First-principles data

Compound	Space group	System	Functional	Calculated energy band gap [eV]	experimental value
Ag3Rh3Ir6Al4	Cm, #8	6 GPa	r²SCAN	0.00	-
ordered ScTe0.5Se0.5	P1, #1	-	GGA-PBEsol	0.00	-
lanthanum lutetium oxide (LaLuO3)	R-3c, #167	-	r²SCAN	4.41	LaLuO3 (perovskite, Pnma): optical gap = 5.6 eV
Pd2BiTe	P-6m2, #187	uniaxial strain ∥ [1-100]: -2.4%	BLYP	0.00	-
C3H5N9	P-1, #2	+3% isotropic strain within the (001) plane	HSEsol	4.61	-
NpPd2Ge2	I4/mmm, #139	-	LDA+SOC	0.00	-
cesium hexafluoroaluminate (Cs3AlF6)	I4/m, #87	-	evGW@r²SCAN	11.04	-
La2Bi4O9	C2, #5	-	HSE12s	2.50	-
K2MgCl2I2	I4/mmm	-	MN12-SX	4.76	-
V5Ga4	I4/mmm	+0.75% biaxial strain in the (001) plane	r²SCAN	0.00	-
Au4Cu3	Immm	-	HSE	0.00	-
Y2ScTiO6	R-3, #148	-	B1WC	1.94	-